Simulation summary

According to r2SCAN+rVV10, H2O adsorbed on hydroxylated monoclinic ZrO2(-111), with 2.3 terminal OH, 2.3 bridging OH and 2.3 H2O per nm² (coverage 0.75 × 10¹⁴ cm⁻², molecular state) (remark: not checked against measurements) has an adsorption energy (negative if bound) of -1.06 eV.

At the DD-PBE0 on HSE06 geometries level, a pair made of the H interstitial and a substitutional Ag impurity in Si-I (charge +1, spin 1/2, about C1 symmetry, nucleus: Si with 3 Si at 2.31 to 2.38 Å and 1 Ag at 2.40 Å, 4.16 Å from the atom with the most spin) (remark: the isotropic part lacks core polarization) shows an isotropic ²⁹Si hyperfine coupling a of -18.4 MHz and an axial ²⁹Si hyperfine coupling b (A∥ = a + 2b) of -11.1 MHz.

According to PBE0-D3(BJ)/SMD//B3LYP-D4, the reaction of HBr with Al(OH)2(H2O)–OAl(OH)2(H2O) (model compound for Al2O3) that cleaves the Al–O linkage in aqueous solution (with 3 extra waters treated explicitly, 1 mol L⁻¹ preassembled etchant, direct pathway involving no adduct) (remark: this method missed its lab check; includes the metal's uptake of water; the metal may hold too few waters; forms with a further bridge, which can be much lower, were left out) has a Gibbs energy of the reactant complex relative to the separated reactants (25 °C) of -31.6 kJ/mol, a Gibbs energy of the transition state relative to the separated reactants (Al-Br forms and Al-O breaks, 25 °C) of 22.2 kJ/mol and a Gibbs energy of the product complex relative to the separated reactants (25 °C) of -5.8 kJ/mol.

According to HSE06 ΔSCF, a Si atom (bonded to 4 O at 1.57 to 1.65 Å; 3.3 Å from the defect's centre; 0.8 Å into the amorphous SiO2 from the interface) at interstitial H (charge -1; 0.5 Å into the amorphous SiO2 from the interface) in a stack of a-HfO2 on a-SiO2 (remark: atoms' shifts narrowly missed their lab check; one small model of the interface; includes a wider rearrangement of the stack; the frozen core made Si's shifts 12% too large in test molecules) has a core-level Si 2p binding-energy shift (relative to the same atom without the defect) of 0.27 eV.

According to HSE06, self-trapped holes (a peroxide at charge +2) in amorphous In-Zn oxide (In:Zn = 1:2) (remark: a learned potential made the glass; not checked against measurements, and a related check on crystals missed) has a standard deviation over sites at the top of the valence band of the transition level (+2/0) of 0.15 eV and a standard deviation over sites at the top of the valence band of the transition level above valence band (+2/0) of 0.09 eV.

At the TASK on r2SCAN geometries level, the shifted antiphase boundary (APB) on the (110) plane of GaP (space group No. 216) (after in-plane rigid-body translation from the ideal structure, repeat period 29 Å) (remark: not checked against measurements) shows a calculated band gap narrowing of 0.404 eV, a valence band edge relative to the perfect crystal's of 0.182 eV and a conduction band edge relative to the perfect crystal's of -0.222 eV.

At the RPBE on r2SCAN geometries level, interstitially incorporated B in amorphous Ti37Al27C36 (starting positions at the largest voids, after relaxation, mean over sites) (remark: the same calculation in r2SCAN missed its lab check; a learned potential made the glass; the glass settled further at some sites; single hops understate the barrier to diffusion) shows a barrier of the easiest single hop of 1.09 eV and a solution energy at the easiest hop's saddle (against bulk B) of 1.15 eV.

According to LAK on r2SCAN geometries, an O atom (bonded to 3 In and 1 Zn; 3.66 Å from the defect) at an O vacancy holding two H (charge +2; as one H on metal and a hydroxyl; the missing O was bonded to 2 In and 1 Zn; nearest metals Zn at 1.9 Å, In at 2.0 Å, In at 2.3 Å, In at 3.2 Å and In at 3.4 Å) in amorphous indium-zinc oxide (1:1 In:Zn) (remark: such values missed their lab check; a learned potential made the glass) has a quadrupole coupling C_Q of ¹⁷O of -1.60 MHz.

At the transition-state theory on rev-vdW-DF2//r2SCAN+rVV10 level, MoCl5 adsorbed on clean platinum (111) surface (supercell area 1.07 nm², p_gas = 10 Pa) (remark: this method missed its lab check on desorption; includes a change of the surface's moments; its electronic state is in doubt) shows a log10 of the equilibrium fractional coverage by the intact molecule, ignoring reactions (250 °C) of 0.0.

According to r2SCAN+rVV10, 3.12 cat.% Al + 3.12 cat.% Sc co-doped tetragonal ZrO2 (P42/nmc) with compensating O vacancies on 1.56% of O sites (0 GPa, Zr30AlScO63 quasirandom supercell, single configuration) has an effective coordination number of O of 3.3 and a mean bond length of O of 2.138 Å.

According to r2SCAN+rVV10//rev-vdW-DF2, CH3CH2C(O)CHCCC adsorbed on Ir(211) (remark: the same calculation in rev-vdW-DF2 missed its lab check) has a formation energy (against CH4(g), H2O(g) and H2(g)) of 7.19 eV.

At the r2SCAN+rVV10 level, tricarbonyl(trimethylenemethane)ruthenium adsorbed on a full inhibitor layer of 3-hexyne (bound by hexyne → C6H9* + ½ H2; 3.4 per nm²), less one molecule per cell, on clean tungsten (110) surface (supercell area of 1.48 nm²) shows a shortest distance from the molecule's C to the surface's W of 2.29 Å, a height of the precursor's Ru above the undisturbed layer's top heavy atom of 0.4 Å and a net Bader charge of the adsorbed molecule of -1.32 e.

At the scalar-relativistic r2SCAN level, a two-atom system of uncharged Ar and Hf in free space (lowest state identified, spin-unrestricted SCF) shows a net number of unpaired spins (2.6 Å apart) of 2, a net number of unpaired spins (2.8 Å apart) of 2, a net number of unpaired spins (3 Å apart) of 2, a net number of unpaired spins (3.25 Å apart) of 2 and a net number of unpaired spins (3.5 Å apart) of 2.

According to r2SCAN-D4//ωB97X-D3(BJ), the gas-phase dissociative electron attachment e⁻ + AlCl(OiPr) → Al(OiPr) + Cl⁻ (remark: not checked against measurements) has a thermochemical threshold energy at 0 K of -0.29 eV.

At the CCSD(T)//ωB97X-D3(BJ) level, the gas-phase dissociative electron attachment e⁻ + InEt2Cl → InEtCl + C2H5⁻ (remark: not checked against measurements) shows a thermochemical threshold energy at 0 K of 2.65 eV.

At the r2SCAN level, polar orthorhombic (Pca21) ZrO2 with Nb on 12.5% of the cation sites and N on 6.25% of the anion sites (stress-free, one quasi-random Zr28Nb4O60N4 cell, uniform polarization reversal with oxygen crossing the cation planes, through Pbcm) (remark: the same calculation in r2SCAN+rVV10 missed its lab check; real films switch at far lower fields) shows an intrinsic coercive field from the path's steepest slope (forward) of 13.0 MV/cm and an intrinsic coercive field from the path's steepest slope (backward) of 13.0 MV/cm.

At the transition-state theory on r2SCAN+rVV10 (no better than guessing on published processes) level, the initial uptake of MoO2Cl2 after the inhibitor phenol (100 Pa; a full layer wherever it stays) on bare Mo(110) vs. amorphous Si3N4, NH2 and NH densities 4.3 and 4.3 nm⁻² (at 10 Pa precursor) (remark: this method missed its lab check on sticking probabilities; first steps on ideal surfaces, not a film's selectivity; one patch of a glass that a learned potential made; the limits are for a further step that takes 1 s or no time; the slab has a lower form; this approach missed its lab check on selectivity; uptake on Mo(110) is rough) shows a lower limit of log10 of the uptake rate on Mo(110) over that on Si3N4 (250 °C) of -0.9 and a upper limit of log10 of the uptake rate on Mo(110) over that on Si3N4 (250 °C) of 3.2.

According to ωB97M-V//ωB97X-D3(BJ), gaseous Mo(CO)3(OH2) (name: aquatricarbonylmolybdenum) (remark: not checked against measurements) has an adiabatic ionization energy of 7.01 eV.

According to LDA, HfO2:Pr (Pca2₁, 12.5% cation-site substitution, 3.12% of O sites vacant for charge balance) (zero external stress, one Hf28Pr4O62 SQS supercell, one domain, index 1 for the long axis and 3 for the polar axis, pointing along P relative to fluorite) (remark: not checked against measurements; the polar phase is strongly distorted) has an elastic constant C44 of 78 GPa, an elastic constant C55 of 71 GPa and an elastic constant C66 of 90 GPa.

According to transition-state theory with Eckart tunneling on ωB97M-V//ωB97X-D3(BJ), the gas-phase oxygen transfer Ir(acac)(CO)2 + N2O → IrO(acac)(CO)2 + N2 (acac: acetylacetonate) (remark: this method missed its lab check on rates) has a log10 of the reaction probability per collision (100 °C, high-pressure limit) of -28.5, a log10 of the reaction probability per collision (200 °C, high-pressure limit) of -23.3, a log10 of the reaction probability per collision (300 °C, high-pressure limit) of -19.8 and a log10 of the reaction probability per collision (400 °C, high-pressure limit) of -17.4.

At the transition-state theory on r2SCAN+rVV10 level, the reaction N-H* + Ru(EtCp)(NC4H4) → N-Ru(EtCp)* + pyrrole (Ru(EtCp)(NC4H4) = (ethylcyclopentadienyl)(pyrrolyl)ruthenium) at a full inhibitor layer of acetylacetone (enol) (bound by Hacac + NH2* → C5H7O2* + NH3; 3.4 per nm²), less one molecule per cell, on a-Si3N4 with 4.3 NH2/nm² and 4.3 NH/nm² (supercell area 1.16 nm², p_gas = 10 Pa) (remark: not checked against measurements; its edge-sharing tetrahedra may be unusually reactive; one patch of a glass that a learned potential made; the slab has a lower form; with estimated vibrations) shows a log10 of the rate constant of desorption of the gaseous product in s⁻¹ (250 °C) of 11.9 and a log10 of the reaction probability per collision (250 °C) of -22.0.

According to LAK + Landauer transport, the Σ21 (111) twist grain boundary in fcc Rh (remark: the same calculation in r2SCAN missed its lab check) has a specific resistance of 0.276 fΩ m², a mean electron reflection probability of 38.1 % and a Landauer conductance per area of 1.383 ×10¹⁵ S/m².

According to scalar-relativistic r2SCAN, an isolated pair of neutral Ni and Pd atoms (lowest electronic state found, the interaction energy over the bare nuclei's repulsion) (remark: not checked against measurements) has a screening function (1.3 Å apart) of 0.00202, a screening function (1.4 Å apart) of 0.00128, a screening function (1.5 Å apart) of 0.000769, a screening function (1.6 Å apart) of 0.000404, a screening function (1.8 Å apart) of -1.76e-05 and a screening function (2 Å apart) of -0.000206.

At the r2SCAN on HSE06 geometries level, a native Al interstitial in α-Al2O3 (charge -2, spin 1/2, about C3 symmetry, nucleus: O with 3 Al at 1.75 to 1.80 Å, 2.96 Å from the atom with the most spin, mean of 3 alike) (remark: the state is in doubt; the sign means little, as η is near 1) shows a quadrupole coupling eQVzz/h of ¹⁷O of -3.37 MHz.

According to r2SCAN, complex of one Rh atom on an Al site and one Al vacancy in RhAl (space group No. 221) (remark: this method missed its lab check on diffusion in compounds) has an effective formation energy (stoichiometric crystal at 300 °C) of 3.60 eV.

According to binary-encounter-Bethe (BEB) theory on Hartree-Fock orbitals with an ωB97M-V threshold, gaseous Ir(acac)3 (name: tris(acetylacetonato)iridium) (remark: not checked against measurements; Hartree-Fock's electronic state may differ from DFT's) has a total electron-impact ionization cross section at 8 eV of 0.491 Å², a total electron-impact ionization cross section at 10 eV of 1.61 Å², a total electron-impact ionization cross section at 12 eV of 3.23 Å², a total electron-impact ionization cross section at 15 eV of 6.54 Å², a total electron-impact ionization cross section at 20 eV of 15.7 Å² and a total electron-impact ionization cross section at 30 eV of 30.6 Å².

At the rev-vdW-DF2 level, SiMe3F adsorbed on bare Cu(111) (coverage 1.14 × 10¹⁴ cm⁻², molecular state) (remark: the same calculation in r2SCAN+rVV10 missed its lab check) shows an adsorption energy (negative if bound) of -0.35 eV.

According to ωB97M-V//ωB97X-D3(BJ), the gas-phase dissociation SnCl2Br2⁻ → SnCl2Br + Br⁻ (remark: not checked against measurements) has a dissociation energy at 0 K of 2.26 eV.

At the harmonic transition-state theory on rev-vdW-DF2 level, the reaction CH3NH* → CH3N* + H* on Al-terminated γ-TiAl(110) (remark: this method missed its lab check on barriers) shows a log10 of the forward rate constant in s⁻¹ (200 °C) of 6.2, a log10 of the forward rate constant in s⁻¹ (300 °C) of 7.4, a log10 of the forward rate constant in s⁻¹ (400 °C) of 8.3 and a log10 of the backward rate constant in s⁻¹ (300 °C, per site at unit coverages) of 0.4.

According to HSE06 ΔSCF, a C atom (bonded to 1 C at 1.65 Å and 3 Si at 1.92 to 1.93 Å; bonded to the added C; 6.3 Å into the 4H-SiC from the interface at the Si face (0001) of 4H-SiC) at C on Si's site (charge 0; 5.8 Å into the 4H-SiC from the interface at the Si face (0001) of 4H-SiC) in a stack of 4H-SiC with a nitrided SiO2 dielectric on its polar faces (remark: atoms' shifts narrowly missed their lab check; one small model of the interface) has a core-level C 1s binding-energy shift (relative to the mean line inside the 4H-SiC without the defect) of 0.67 eV.

According to r2SCAN, monoclinic P21/c HfO2 with 6.25% cation-site Al doping and 1.56% of O sites vacant for charge compensation (-2% biaxial strain relative to the polar phase's (001) plane, lowest-energy orientation for this phase, one Hf30Al2O63 SQS cell) (remark: not checked against measurements) has a mean static permittivity (at fixed strain) of 17.2, a static permittivity normal to the film (at fixed strain, with its long axis along the film's normal and its twofold axis in the film's plane) of 15.3, a mean optical permittivity of 4.49, a lowest principal static permittivity (at fixed strain) of 14.4, a middle principal static permittivity (at fixed strain) of 17.8 and a highest principal static permittivity (at fixed strain) of 19.2.

At the HSE06 level, a vacancy on the Hf sublattice in HfO2 (space group No. 29) (energetically preferred configuration in each charge state) (remark: a doubtful state; an unsure charge correction; not checked against measurements) shows a relaxation volume (charge -4, Fermi level at the valence band top) of 11.3 Å³ and a relaxation volume (charge -4, Fermi level at the conduction band bottom) of 5.7 Å³.